formula & space group & functional & remark & energy of mixing from BaSrTe2 and BaCaTe2 in the R-3m structure [meV/atom] \\
\hline
Ba2SrCaTe4 & P2/m & vdW-DF & doubtful: it includes the strain energy of another functional's geometry & 4.735 \\